SnSeS (Imma), (110) surface plane, t_film = 5.4 Å by r2SCAN meta-GGA -> ionization energy 5.94 eV
GeSe₂ (germanium(IV) selenide) (Fdd2), (010) surface plane, t_film = 10.1 Å by GGA-PBE -> ionization energy 5.82 eV
KYS₂ (R-3m), (11-20) surface plane, t_film = 6.1 Å by GGA-PBE -> ionization energy 4.27 eV
ordered CdSe₀.₅Te₀.₅ (P3m1), (11-20) surface plane, t_film = 6.7 Å by GGA-PBEsol -> ionization energy 5.62 eV